With HSE06+D3(BJ), we obtain for As substituting for S (next to 3 W) in TaWS2Se2 [R3m] (12.5% As) (remark: doubtful: the cells may differ in a second way, such as a distortion that only some of them made, so their differences needn't come from the stated change) a density of states within about 0.4 eV of the Fermi level of 0.353 states/eV per atom.
Calculations on a neutral Nb antisite on the Mn site (next to 8 Ti) in Mn3NbTi2 [P4/mmm, tetragonal] (supercell of 24 atoms) with HSE yield a density of states within about 0.4 eV of the Fermi level of 0.460 states/eV per atom, a spin polarisation near the Fermi level of -25.06 %, a net spin moment of the cell of 8.373 μB and a largest spin moment on one atom of 3.723 μB.
Calculations on delafossite CoPtO2 with BEEF-vdW yield a density of states within about 0.4 eV of the Fermi level of 0.267 states/eV per atom.
With r²SCAN, we obtain for the neutral Sr vacancy in InIrSr2O6 [C2/m, monoclinic] (supercell of 30 atoms) (remark: doubtful) a density of states within about 0.4 eV of the Fermi level of 0.265 states/eV per atom, a spin polarisation near the Fermi level of -95.98 % and a net spin moment of the cell of 8 μB.
With rVV10, we obtain for the neutral W vacancy (next to 6 Se) in W3NbS2Se6 [Imm2, orthorhombic] (supercell of 24 atoms) a density of states within about 0.4 eV of the Fermi level of 0.496 states/eV per atom.
Calculations on the neutral F vacancy (site 2 of 2) in Pd2RbF5 [Imma, orthorhombic] (supercell of 32 atoms) with r²SCAN+SOC yield a density of states within about 0.4 eV of the Fermi level of 0.304 states/eV per atom.
With GGA-PBEsol, we obtain for IrCo5V2Ti4 [Cm, monoclinic] a density of states within about 0.4 eV of the Fermi level of 1.052 states/eV per atom, a spin polarisation near the Fermi level of 31.32 %, a largest spin moment on one atom of 1.142 μB and an energy of mixing from Ti6Co5Ir and V6Co5Ir in the Immm structure of 10.43 meV/atom.
With BEEF-vdW, we obtain for Hg substituting for Al (next to 8 Al and 4 Nb) in ordered TiTa0.5Nb0.5Al6 [P4/mmm, tetragonal] (doped with 8.33% mercury) a density of states within about 0.4 eV of the Fermi level of 0.430 states/eV per atom.
Calculations on Cd substituting for Pd (site 1 of 6) in Co4Pd3 [P3m1] (5.56% Cd) with BEEF-vdW yield a density of states within about 0.4 eV of the Fermi level of 1.069 states/eV per atom, a spin polarisation near the Fermi level of -70.52 %, a net spin moment of the cell of 47.39 μB and a largest spin moment on one atom of 1.961 μB.
With optB88-vdW, we obtain for Sb substituting for Mo (site 2 of 2) in TaMo2TiSe8 [Pmm2, orthorhombic] (substituted fraction x = 1/8) a density of states within about 0.4 eV of the Fermi level of 0.502 states/eV per atom.
Calculations on the neutral Cu vacancy in CuNi3Co2 [P-3m1, trigonal] (supercell of 36 atoms) with r²SCAN+rVV10 yield a density of states within about 0.4 eV of the Fermi level of 0.957 states/eV per atom, a spin polarisation near the Fermi level of -70.32 %, a net spin moment of the cell of 34.29 μB and a largest spin moment on one atom of 2.018 μB.
With r²SCAN, we obtain for a neutral Ti antisite on the Mn site in SnMn4Ti [F-43m, cubic] (supercell of 24 atoms) (remark: doubtful) a density of states within about 0.4 eV of the Fermi level of 0.942 states/eV per atom, a spin polarisation near the Fermi level of 27.13 %, a net spin moment of the cell of 14.2 μB and a largest spin moment on one atom of 1.740 μB.